Calculated properties

GaAs (F-43m), interstitial Ni at the Ga core of the perfect 60° dislocation, Burgers vector 1/2⟨110⟩, line along ⟨110⟩, glide plane (111), core structure: glide set, with a 5/7 ring and a single period, one defect per 16.0 Å of line by r²SCAN (remark: not checked against measurements) => ε(+1/0) − E_VBM in the bulk 0.17 eV